| Formula | Space group | Case | Method | Result | experimental value |
|---|---|---|---|---|---|
| TlPbO₃ | R3̄ | - | r²SCAN | volume 15.2 Å³/atom | - |
| LaTiN₂ | P4/nmm | double counting: following, bands: r2scan, kelvin: 600, wavelength: 5000 | r²SCAN+DMFT at 600 K with no U on the anions, paramagnetic, from the conductivity under 0.5 eV | plasma energy of the conductivity under 0.5 eV by DMFT 3.53 eV | - |
| PdRe₂O₈ | Aea2 | - | vdW-DF3-opt2 | density 5.93 g/cm³ | - |
| beryllium chloride | P4₂/nmc | - | r²SCAN+rVV10 | density 2.21 g/cm³; energy above competing phases 14 meV/atom; cohesive energy 3.86 eV/atom | BeCl2 (orthorhombic, Ibam): density = 1.9 g/cm³ (298 K); BeCl2 (phase not stated): cohesive energy = 258.9 kcal/mol |
| CdHfN₂ | I4̄2d | - | HSE06 | calculated least direct gap 3.37 eV | - |
| cubic scandium oxide | - | - | r²SCAN | bulk modulus 182 GPa | bulk modulus = 154 GPa |
| CsHf₃Bi₅ | P6/mmm | - | r²SCAN | shear modulus 13 GPa; Young's modulus 33 GPa | - |
| TaMnCo₆ | Fm3̄m | - | r²SCAN | volume 11.9 Å³/atom | - |
| GaSiS | R3̄m | - | HSE06 | calculated band gap 1.87 eV | - |
| AlAsTe3 | R3m | - | HSEsol | net magnetic moment 0.00 μB/atom | - |
| NbTcB2 | Amm2 | - | r²SCAN | volume 10.6 Å³/atom | - |
| Y2TaReB8 | Pmc21 | - | r²SCAN | bulk modulus 226 GPa | - |
| La₆TiRu₂N₉ | Immm | (001) facet | r²SCAN | surface energy 1.00 J/m2 | - |
| InMo3Te3 | P63/m | - | r²SCAN+rVV10 | volume 25.3 Å³/atom | - |
| Pt₂Sn₃Sb | Pn3̄m | - | r²SCAN | net magnetic moment 0.00 μB/atom | - |
| Mn₂V₃F₁₀ | C2/m | - | r²SCAN+U | bulk modulus 46 GPa | - |
| ThZr₅Ge₂O₁₆ | P4̄2m | - | r²SCAN | density 6.50 g/cm³; energy above competing phases 28 meV/atom; cohesive energy 6.95 eV/atom | - |
| CdGa₂SnN₄ | Pmn2₁ | - | DD-r²SCANH with spin-orbit coupling | excess of the least direct gap over the band gap by DD-r2SCANH 0.00 eV | - |
| gamma′-tetrairon nitride | Pm3̄m | (111) facet | r²SCAN | work function 5.12 eV | - |
| Ru₂GaGe | Fm3̄m | - | r²SCAN+rVV10 | formation energy -0.32 eV/atom | - |
| Bi₄As₄O₁₁S | Pc | start: r²SCAN | GW (G0W0 from r²SCAN) | calculated band gap 3.73 eV | - |
| Cu₆Be₆Zn | I4/mmm | (110) facet | r²SCAN | surface energy 1.85 J/m2 | - |
| Ga₄Si | I4/m | - | r²SCAN | volume 17.5 Å³/atom | - |
| BiScCl6 | R3 | - | r²SCAN | bulk modulus 9 GPa | - |